Simulation summary

BaZn2PtAu (I4mm) / MACE-MPA-0 (machine-learned potential) (remark: without LO-TO splitting) / top optical phonon 155 cm⁻¹
CaNi2Al (R-3m), on the lattice of CaNi2Ga / MS1 / density of states within about 0.2 eV of the Fermi level 0.570 states/eV per atom / mean Fermi velocity 4.779 10⁵ m/s
RbTaSICl3 (P1) / PBEsol (remark: doubtful: the cell and its end members may not have kept one structure) / energy of mixing from RbTaSCl4 and RbTaSI4 in the C2 structure 9.987 meV/atom
Ga3AlPAs3 (R3m), -1.2% biaxial strain in the (11-20) plane / r2SCAN+rVV10 / volume 21.6 Å³ per atom
HfSn3Zr4O2 (Fmmm) / MACE-MPA-0 (machine-learned potential) / lowest optical phonon at the zone centre (negative if imaginary) -41.55 cm⁻¹
Fr2NaBiH2F4 (I4/mmm) / r2SCAN / calculated band gap 2.74 eV
Hf3Te2 (I4/mmm), -0.75% biaxial strain in the (001) plane / r2SCAN / calculated band gap 0.00 eV
Ta10NiIr (P-1) / N12 / calculated band gap 0.00 eV
Hf3Ge3N8 (R-3m), +3% biaxial strain in the (11-20) plane, other dimensions held / HSE06 / calculated smallest direct gap 2.427 eV
GaB2N2P (I-4m2), at 9 GPa / MS2 / calculated smallest direct gap 1.212 eV
Ti2Sn3S4Se6 (P3m1) / PBEsol0 / calculated band gap 0.98 eV
Ga3Al2P2Sb3 (R3m) / MS0 (remark: doubtful: it includes the strain energy of another functional's geometry) / energy of formation -0.30 eV per atom
Al3N2As (P3m1) / PBEsol / density 3.780 g/cm³ / mean distance to the nearest neighbour 2.071 Å / lattice constant a 3.109 Å / lattice constant c 19.30 Å / mean distance from the Al site to its first shell of neighbours 2.088 Å
BaCu2 (P6/mmm) / r2SCAN (remark: without LO-TO splitting) / top optical phonon 151 cm⁻¹
C40 tantalum digermanide / r2SCAN / resistivity from phonons at 300 K (in the basal plane) 47.60 μΩ cm / resistivity from phonons at 300 K (along c) 42.24 μΩ cm / electron-phonon coupling constant λ 0.622 / electrons' mean free path at 300 K 4.949 nm [measured: resistivity 35 μΩ cm (CrSi2 type, 298 K), resistivity 70.5 μΩ cm (298 K)]
PbCdSTe (Cm), on the lattice of PbGeSTe / PET-MAD-S 1.6 (machine-learned potential) / lowest optical phonon at the zone centre (negative if imaginary) 20.79 cm⁻¹